DFT results

| Compound | Symmetry | System | Theory | Result |
|---|---|---|---|---|
| Sc3In3SnSe8 | R-3m | at 4 GPa | HSE06 | DOS near EF (about ±0.4 eV) 0.161 states/eV per atom |
| ordered Ba0.5Ca1.5Rh3Cu | #160 | -3.6% uniaxial strain along [0001], other dimensions held | HSE12s | DOS near EF (about ±0.4 eV) 0.548 states/eV per atom; elastic strain energy 12.45 meV atom⁻¹; uniaxial stress (+ tensile, − compressive) -6.425 GPa |
| Fe5Si7 (iron silicide) | #107 | -3% biaxial strain in the (001) plane | PBEsol | DOS near EF (about ±0.4 eV) 0.788 states/eV per atom; spin polarization around the Fermi energy -22.30 %; largest on-site spin moment 0.522 μ_B; mean in-plane normal stress in the tension-positive convention -9.896 GPa |
| TaNb2WSe8 | Pmm2 | - | r2SCAN+D3(BJ) | DOS near EF (about ±0.4 eV) 0.529 states/eV per atom; Voigt–Reuss–Hill shear modulus 28.18 GPa; Young's modulus (Voigt–Reuss–Hill average) 70.94 GPa; Poisson's ratio νH in the Hill approximation 0.259 |
| Sc4TiMnPt6 | P-3m1 | - | r2SCAN | DOS near EF (about ±0.4 eV) 0.618 states/eV per atom; spin polarization around the Fermi energy -8.06 %; largest on-site spin moment 3.849 μ_B |
| intermetallic Mo2Ru7Co3 | #6 | +4.5% shear strain between [100] and [010] | PBEsol | DOS near EF (about ±0.4 eV) 0.926 states/eV per atom; spin polarization around the Fermi energy -0.48 %; largest on-site spin moment 0.513 μ_B; elastic strain energy 13.40 meV atom⁻¹; shear stress component 7.385 GPa |
| BaGd2Se3 (barium gadolinium selenide) | #12 | -0.8% biaxial strain in the (100) plane | HSE06 | DOS near EF (about ±0.4 eV) 0.318 states/eV per atom; largest on-site spin moment 7.183 μ_B; elastic strain energy 0.838 meV atom⁻¹; mean in-plane normal stress in the tension-positive convention -0.597 GPa |
| W4Ta3Mo9 | Pm-3m | +2.4% biaxial strain in the (110) plane | r2SCAN | DOS near EF (about ±0.4 eV) 0.445 states/eV per atom; elastic strain energy 22.75 meV atom⁻¹; mean in-plane normal stress in the tension-positive convention 9.630 GPa |
| AuSbAs | P213 | at 4 GPa | WC | DOS near EF (about ±0.4 eV) 0.380 states/eV per atom |
| intermetallic MnFe2PtPd2 | #99 | on the lattice of MnFe2PtNi2 | HSE06 | DOS near EF (about ±0.4 eV) 0.354 states/eV per atom; largest on-site spin moment 4.099 μ_B |
| ordered FeCoPd2As1.5P0.5 | #42 | - | BEEF-vdW | DOS near EF (about ±0.4 eV) 0.826 states/eV per atom |
| C14H10N4Se4 | #2 | - | rVV10 | DOS near EF (about ±0.4 eV) 0.134 states/eV per atom |